Simulation summary

We ran GGA-PBEsol on an In-on-Ti substitution (site 1 of 2) in NbTi3O8 (C2/m) (1/12 substitution) and found that its substitutional energy is 4.1 eV.
We ran AM05 on a Hg-on-Ag substitution in AgAlS2 (P3m1) (1/9 substitution) (remark: doubtful: it includes the strain energy of another functional's geometry) and found that its substitutional energy is 0.8 eV.
When a La-on-Eu substitution in EuIrAl4Si2 (P4/mmm) (1/4 substitution) is calculated with SevenNet-0 (machine-learned potential), the substitutional energy is -0.4 eV.
When an Ir-on-Ta substitution in Ta2PdS6 (C2/m) (1/6 substitution) is calculated with HSE06+D3(BJ), the substitutional energy is 3.8 eV.
We ran r²SCAN on a Br-on-Te substitution (next to 3 Hf) in a sheet of Hf2TiSe2Te4 (1/12 substitution) and found that its substitutional energy is -0.9 eV.
We ran GGA-PBEsol on Co substituting for Ru in Ru2NiB2 (P4/mbm) (1 in 16) and found that its substitutional energy is 0.1 eV.
When a Hf-on-Sb substitution in BaSb2B2O7 (R32) (1/8 substitution) is calculated with GGA-PBEsol, the substitutional energy is -2.6 eV.
When In substituting for Ir (site 3 of 3) in RuIr3 (C2/m) (1 in 24) is calculated with SevenNet-l3i5 (machine-learned potential), the substitutional energy is 0.7 eV.
When an In-on-Ge substitution in SnGe2As4 (P-42m) (1/8 substitution) is calculated with WC (remark: doubtful: it includes the strain energy of another functional's geometry), the substitutional energy is 0.1 eV.
We ran r²SCAN on a Ga-on-Sn substitution in LaRhSn (P31m) (1/9 substitution) and found that its substitutional energy is 0.4 eV.
We ran r²SCAN+SOC on a Sn-on-In substitution in Ca3Pt8In (R3m) (1/4 substitution) (remark: doubtful: it includes the strain energy of another functional's geometry) and found that its substitutional energy is 0.6 eV.
We ran r²SCAN on an In-on-Zn substitution in AuCu4Zn4 (I4/mmm) (1/12 substitution) (remark: doubtful) and found that its substitutional energy is 0.6 eV.
We ran HSE on Te substituting for As in AgIn2AsS2 (I-4m2) (1 in 5) (remark: doubtful: it includes the strain energy of another functional's geometry) and found that its substitutional energy is 0.9 eV.
We ran GGA-PBEsol on I substituting for Te (next to 4 Tl and 2 Zr) in Tl4ZrTe4 (C2/m) (1 in 12) and found that its substitutional energy is -0.4 eV.
When an Au-on-Pd substitution (site 1 of 3) in La2Pd4As3P (P-4m2) (1/16 substitution) is calculated with HSE, the substitutional energy is 1.0 eV.
We ran rVV10 on Cl substituting for S in 1T-VS2 (P-3m1) (1 in 18) and found that its substitutional energy is -0.9 eV.
When a Hf-on-Zr substitution in Zr2CuAl5 (Pbam) (1/8 substitution) is calculated with GGA-PBEsol, the substitutional energy is 0.4 eV.
When a Pd-on-Co substitution (site 4 of 4) in Co8Ge5Si3 (R3) (1/16 substitution) is calculated with r²SCAN+rVV10, the substitutional energy is 0.2 eV.
We ran HSE on a Nb-on-Zr substitution in ZrCu2Ga (P6_3/mmc) (1/8 substitution) and found that its substitutional energy is 1.2 eV.
When a Pt-on-Ta substitution (site 1 of 3) in TaSe2 (P-6m2) (1/16 substitution) is calculated with rVV10 (remark: doubtful: the cell isn't fully relaxed), the substitutional energy is 1.6 eV.
When a B-on-C substitution (next to 3 Ta and 3 Ti) in TaTi2C3 (P-3m1) (1/12 substitution) is calculated with HSE, the substitutional energy is 0.5 eV.
When a Zr-on-Y substitution (17-fold site) in Y3Ag3Ga8 (C2/m) (1/6 substitution) is calculated with HSE (remark: doubtful: it includes the strain energy of another functional's geometry), the substitutional energy is 1.3 eV.
When a Ge-on-Al substitution (13-fold site) in Rh2CuAl8 (C2/m) (1/24 substitution) is calculated with OFR2 (remark: doubtful: it includes the strain energy of another functional's geometry), the substitutional energy is 0.5 eV.
When a Ge-on-Mg substitution (6-fold site) in Mg3Nb6O11 (P-3m1) (1/6 substitution) is calculated with vdW-DF2, the substitutional energy is 4.9 eV.
When a Zr-on-Ti substitution (14-fold site) in Ti5Si4 (P4_12_12) (1/20 substitution) is calculated with PET-MAD-S 1.6 (machine-learned potential), the substitutional energy is 0.6 eV.
When a Li-on-Sn substitution in Ag2SnTiS4 (Pmn2_1) (1/4 substitution) is calculated with HSE (remark: doubtful: it includes the strain energy of another functional's geometry), the substitutional energy is -1.3 eV.
We ran DFT-LDA on a Te-on-Se substitution in chalcopyrite AgAlSe2 (1/16 substitution) (remark: doubtful: it includes the strain energy of another functional's geometry) and found that its substitutional energy is 0.7 eV.
When a Ge-on-Ni substitution in ZrNi2Si2 (I4/mmm) (1/10 substitution) is calculated with r²SCAN, the substitutional energy is 2.2 eV.
When V substituting for Ta (10-fold site) in Ta2Ni3 (P4/nmm) (1 in 16) is calculated with BEEF-vdW (remark: doubtful: it includes the strain energy of another functional's geometry), the substitutional energy is 0.5 eV.
We ran HSE on a Si-on-As substitution (site 2 of 3) in Ga6As5Sb (Pmm2) (1/20 substitution) (remark: doubtful: it includes the strain energy of another functional's geometry) and found that its substitutional energy is 1.7 eV.
When P substituting for B in Fe4CoB2Si (Fmmm) (1 in 8) is calculated with r²SCAN, the substitutional energy is 0.2 eV.
We ran r²SCAN on a vanadium-on-Ti substitution (next to 2 As and 10 Ti) in Ti3As (I-4) (1/24 substitution) and found that its substitutional energy is 0.5 eV.